At the r2SCAN+rVV10 level, the ligand transfer O* + BF3 → O-BF2* + F*, which hands F to a top Zn atom (originally bonded to 3 O) on pristine wurtzite ZnO(101̄0) (1.34 nm² cell) shows a Bader charge of the reacting Zn atom at the transition state of 1.35 e, a Bader charge of the reacting O atom at the transition state of -1.51 e, a Bader charge of the reacting B atom at the transition state of 2.48 e and a Bader charge of the reacting F atom at the transition state of -0.76 e.